First-principles data

Formula	Symmetry	Method	Result
triclinic C26H28N4O10	No. 2	r2SCAN+rVV10	hole effective mass along a 3.4 m_e
RbAu2F8	P-1	DFT-HSE06	computed minimum direct band gap 0.48 eV
orthorhombic NbSnSb	No. 70	DFT-r2SCAN	Sb 5s orbital occupancy per atom 1.6; band center ε_5s − EF of occupied Sb states -9.88 eV; Sb 5p orbital occupancy per atom 3.2; band center ε_5p − EF of occupied Sb states -3.58 eV
monoclinic C5H5ClCuN3O2	No. 14	r2SCAN+rVV10 shifted to the HSE06 gap	static index of refraction (electronic only) 1.95; ε_inf 3.81; n at 589 nm 2.11; double refraction at long wavelengths 0.466; birefringence at a wavelength of 589 nm 0.627; direct absorption onset at α = 1 μm⁻¹ 1.99 eV
HfZr2Cu3Al3	Amm2	DFT-r2SCAN	product of resistivity and electron mean free path along the least favourable axis 40.2 ×10⁻¹⁶ Ω m²
Sr6MgZn5	Cmmm	DFT-r2SCAN	σ_abs/V for a small spherical nanoparticle in water at λ = 400–700 nm 37 μm²/μm³; σ_abs/V for a small spherical nanoparticle in water at λ = 700–1350 nm 7.9 μm²/μm³
KUTaO6	Imma	r2SCAN shifted to the HSE06 gap + SOC	static index of refraction (electronic only) 1.95; ε_inf 3.81; n at 589 nm 2.01; double refraction at long wavelengths 0.024; birefringence at a wavelength of 589 nm 0.027; constringence 21
monoclinic Cs3TlFe2Cl8	No. 5	r2SCAN+U+rVV10	hole effective mass along a 19 m_e
monoclinic NaMgTiCl6	No. 15	r2SCAN+U shifted to the HSE06 gap	n(589 nm) at 17° from c 1.76; RI at 589 nm (vibration direction 17° from a) 1.79; index of refraction for b-polarized light (589 nm) 1.81
orthorhombic Sc5MgIr6	No. 71	DFT-r2SCAN	average QTAIM atomic volume of Sc 9.3 Å^3; average QTAIM atomic volume of Mg 5.1 Å^3; average QTAIM atomic volume of Ir 23.9 Å^3
LaCrSe3	Pnma	DFT-r2SCAN	average QTAIM atomic volume of La 21.0 Å^3; average QTAIM atomic volume of Cr 10.9 Å^3; average QTAIM atomic volume of Se 27.4 Å^3
CsTlAsH	P3m1	r2SCAN + SOC	SOC-induced valence-band spin splitting 27 meV; energy separation of the spin-split conduction bands 73 meV; linear spin-splitting coefficient of the conduction band 1.2 eV Å
orthorhombic CuAgAu2	No. 25	DFT-r2SCAN	CIELAB lightness 85; a* value 3; color parameter b* 8; C*ab 9
cubic HfV4W	No. 216	DFT-r2SCAN	bare conduction-electron plasma energy Ep 2.99 eV; lowest bulk plasmon energy 20.63 eV; solar-weighted absorptance of an optically thick sample 38 %; luminous transmittance T_lum for a 10 nm thin film 10 %; average interband ε₂ between 800 and 2500 nm 41
EuCd	Pm-3m	DFT-r2SCAN	σ_abs/V for a small spherical nanoparticle in water at λ = 400–700 nm 25 μm²/μm³; σ_abs/V for a small spherical nanoparticle in water at λ = 700–1350 nm 8.0 μm²/μm³
Zr3Zn3O	Fd-3m	DFT-r2SCAN	shear modulus 79.3 GPa; modulus of elasticity in tension 199 GPa; ν 0.25; ρ_calc 7.32 g/cm^3; bulk modulus 134 GPa; universal anisotropy index A^U 0.00